First-principles data

| formula | space group | case | theory | calculated widest gap in the density of states around EF [eV] | calculated gap between the highest occupied and lowest unoccupied levels [eV] |
|---|---|---|---|---|---|
| AlGa5As6 | P3m1 | Si substitutional on Ga (site 3 of 5), 1 in 15 | DFT (PBEsol) | 0.220 | 0.000 |
| SnSi5C6 | P3m1 | - | DFT (PBE) | 0.936 | 0.936 |
| Sn3GeSi2N8 | Imm2 | - | DFT (PBEsol) | 0.855 | 0.855 |
| ordered HfS1.5Se0.5 | P3m1 | In substitutional on Hf (next to 6 S), 1 in 8 | DFT (LDA) | 0.480 | 0.000 |